Calculated properties

## Al$_2$NiSc [Cmcm]
DFT (r2SCAN) results
density of states within about 0.2 eV of the Fermi energy: 0.401 states/eV per atom

## Al$_4$Cu$_2$Ag [R-3m], at 6 GPa
OFR2 results
density of states within about 0.2 eV of the Fermi energy: 0.270 states/eV per atom

## RuMo$_7$ [Im-3m], lattice fixed to that of V$_7$Ru
DFT (LDA) results
density of states within about 0.2 eV of the Fermi energy: 0.884 states/eV per atom

## Ba2IrO4 [I4/mmm], +1% biaxial strain in the (001) plane
rSCAN results
density of states within about 0.2 eV of the Fermi energy: 0.545 states/eV per atom

## AlPdSr [P-62m]
DFT (r2SCAN) results
density of states within about 0.2 eV of the Fermi energy: 0.524 states/eV per atom
G$_H$: 18.99 GPa
aggregate Young's modulus Y (VRH): 51.69 GPa
elastic modulus C$_{11}$: 71.53 GPa
elastic modulus C$_{12}$: 54.91 GPa
elastic modulus C$_{13}$: 49.63 GPa

## InAlPt [P4/nmm], +2.25% [100] uniaxial strain, lateral dimensions fixed
hybrid DFT (HSE06) results
density of states within about 0.2 eV of the Fermi energy: 0.345 states/eV per atom
energy relative to the unstrained structure: 4.236 meV atom⁻¹
uniaxial tensile stress (negative in compression): 3.224 GPa

## NiPdGe$_2$ [P2$_1$/m], uniaxially strained by -3.6% along [001]
rev-vdW-DF2 results
density of states within about 0.2 eV of the Fermi energy: 0.326 states/eV per atom
uniaxial tensile stress (negative in compression): -3.279 GPa

## SrVMnP2 [I-4m2]
rVV10 results
remark: doubtful
density of states within about 0.2 eV of the Fermi energy: 0.585 states/eV per atom
spin polarization P close to the Fermi level: -35.40 %
G$_H$: 32.31 GPa
aggregate Young's modulus Y (VRH): 83.03 GPa
elastic modulus C$_{11}$: 95.20 GPa
elastic modulus C$_{12}$: 47.78 GPa

## Zr6C2N [P-31m]
OFR2 results
density of states within about 0.2 eV of the Fermi energy: 0.903 states/eV per atom

## Al$_2$PtHf$_6$ [P-62m], uniaxially strained by +1.6% along [1-100]
DFT (LDA) results
density of states within about 0.2 eV of the Fermi energy: 0.904 states/eV per atom

## B1 neptunium monosulfide
DFT (LDA) results
density of states within about 0.2 eV of the Fermi energy: 3.095 states/eV per atom
average band velocity magnitude at E$_F$: 1.064 10⁵ m/s
spin polarization P close to the Fermi level: 79.53 %
largest atomic spin magnetic moment: 3.118 μ_B
measured: ordered moment 0.9 μB (NaCl type, for Np)

## W$_3$Zr$_2$Nb$_3$ [Immm], +2.4% [100]/[001] shear strain
hybrid DFT (HSE06) results
density of states within about 0.2 eV of the Fermi energy: 0.776 states/eV per atom
energy relative to the unstrained structure: 2.116 meV atom⁻¹
shear stress: 1.523 GPa

## AlB2-type NbB2 [P6/mmm]
MS-PBEl results
density of states within about 0.2 eV of the Fermi energy: 0.334 states/eV per atom
average band velocity magnitude at E$_F$: 8.489 10⁵ m/s

## ZnCoRhTa [F-43m], +1.2% (110) biaxial strain
DFT (r2SCAN) results
density of states within about 0.2 eV of the Fermi energy: 0.416 states/eV per atom
average band velocity magnitude at E$_F$: 3.027 10⁵ m/s
spin polarization P close to the Fermi level: 86.25 %
largest atomic spin magnetic moment: 1.300 μ_B

## Co$_4$IrZr [F-43m], +1.5% [001] uniaxial strain, lateral dimensions fixed
hybrid DFT (HSE06) results
density of states within about 0.2 eV of the Fermi energy: 0.425 states/eV per atom
spin polarization P close to the Fermi level: -8.29 %
largest atomic spin magnetic moment: 2.171 μ_B

## ZrMo2SiC4 [P3m1]
DFT (PBEsol) results
density of states within about 0.2 eV of the Fermi energy: 0.337 states/eV per atom

## Co$_2$Ce$_2$SiGeH$_2$ [P4mm]
DFT (r2SCAN) results
density of states within about 0.2 eV of the Fermi energy: 0.889 states/eV per atom

## MoSeTe [C2/m]
r2SCAN+rVV10 results
density of states within about 0.2 eV of the Fermi energy: 0.363 states/eV per atom
G$_H$: 20.54 GPa
aggregate Young's modulus Y (VRH): 52.43 GPa
Poisson's ratio (Voigt–Reuss–Hill average): 0.276
isotropic aggregate V$_P$: 3.053 km/s
transverse wave speed c$_T$ in a polycrystalline solid: 1.698 km/s

## RuCu2O5 [I4mm]
rev-vdW-DF2 results
density of states within about 0.2 eV of the Fermi energy: 0.243 states/eV per atom

## SnAg$_4$ [C2/m]
hybrid DFT (HSE06) results
remark: doubtful
density of states within about 0.2 eV of the Fermi energy: 0.215 states/eV per atom

## Ni$_2$CrTe$_4$ [C2/m]
DFT (r2SCAN) results
density of states within about 0.2 eV of the Fermi energy: 0.554 states/eV per atom
spin polarization P close to the Fermi level: -1.84 %
largest atomic spin magnetic moment: 2.961 μ_B

## tungsten tetrafluoride [I4/mmm]
rVV10 results
density of states within about 0.2 eV of the Fermi energy: 0.976 states/eV per atom
G$_H$: 38.91 GPa
aggregate Young's modulus Y (VRH): 96.07 GPa
elastic modulus C$_{11}$: 313.8 GPa
elastic modulus C$_{12}$: 15.36 GPa
elastic modulus C$_{13}$: 1.60 GPa

## Mn$_4$WTa$_5$ [P4/mmm], at 3 GPa
DFT (r2SCAN) results
density of states within about 0.2 eV of the Fermi energy: 0.462 states/eV per atom

## Nb3Sb [Pm-3n]
WC results
density of states within about 0.2 eV of the Fermi energy: 0.589 states/eV per atom

## Hf$_3$Si$_5$Ge [C2], lattice fixed to that of Ti$_3$Si$_5$Ge
HSE12 results
density of states within about 0.2 eV of the Fermi energy: 0.246 states/eV per atom

## Al$_2$Sc [P6/mmm]
revTPSS results
density of states within about 0.2 eV of the Fermi energy: 0.383 states/eV per atom
average band velocity magnitude at E$_F$: 5.486 10⁵ m/s

## indium(I) oxide [R-3m]
DFT (r2SCAN) results
density of states within about 0.2 eV of the Fermi energy: 0.187 states/eV per atom

## TlSc$_3$O [Pm-3m]
WC results
density of states within about 0.2 eV of the Fermi energy: 0.649 states/eV per atom

## Pd$_8$Rh [I4/mmm], +0.75% (001) biaxial strain
SCAN results
density of states within about 0.2 eV of the Fermi energy: 2.080 states/eV per atom

## MoReSe4, sheet
DFT (r2SCAN) results
density of states within about 0.2 eV of the Fermi energy: 0.506 states/eV per atom

## NiY$_2$Ge$_6$ [Amm2]
DFT (PBEsol) results
remark: doubtful: the k-mesh, or the interpolation on it, may be too coarse
density of states within about 0.2 eV of the Fermi energy: 0.257 states/eV per atom

## NiRu$_2$GeSi$_2$ [P4/mmm]
hybrid DFT (HSE06) results
density of states within about 0.2 eV of the Fermi energy: 0.265 states/eV per atom